{"compound": "MoSi₂C₃", "space_group": "P6₃mc, No. 186", "method": "LDA", "density of electronic states g(E) within roughly 0.4 eV on either side of the Fermi level [states/eV per atom]": 0.309}
{"compound": "Ni2AuIn", "space_group": "P4/mmm", "system": "neutral Ni vacancy, 32-atom cell", "method": "r²SCAN+rVV10", "remark": "doubtful: the average over energy may be far from the value at the Fermi level itself, and can even change the other way", "density of electronic states g(E) within roughly 0.4 eV on either side of the Fermi level [states/eV per atom]": 0.537}